Calculated properties

According to DFT-HSE06, FrOsF6 (R-3m) has an enthalpy of formation of -2.30 eV atom⁻¹.
According to DFT-PBEsol, Pt2Cu2InSn (I4mm) has a C33 of 178.8 GPa, a C44 of 64.23 GPa, a Poisson's ratio (Voigt–Reuss–Hill average) of 0.364, a longitudinal wave velocity of the polycrystalline aggregate of 4.083 km/s, a transverse sound velocity vt of the polycrystalline aggregate of 1.889 km/s and an elastic Debye temperature θD of 249.0 K.
According to vdW-DF-cx, Fe2Pd4CuPt (Cmmm) has a D(E) averaged from about 0.4 eV below to about 0.4 eV above EF of 0.784 states/eV per atom, a spin polarization ratio near the Fermi energy of -41.38 % and a highest spin moment of any atom of 3.194 μ_B.
At the TASK level, FrTl2NbS4 (I-42m) shows a hole effective mass (harmonic mean over directions) of 0.792 m_0.
At the DFT-r2SCAN level, KPtO6I (P312) (+0.75% biaxial strain parallel to (11-20)) shows a calculated VBM–CBM gap of 2.58 eV.
At the DFT-r2SCAN level, K2NaAsBr2Cl4 (I4/mmm) shows a calculated Eg (direct) of 3.318 eV.
At the DFT-PBEsol level, La3YSe6 (P3m1) shows an εs of 20.6.
At the r²SCAN+D3(BJ) level, SiGe3S4Se4 (P1) (remark: doubtful) shows a hole effective mass (harmonic mean over directions) of 2.258 m_0.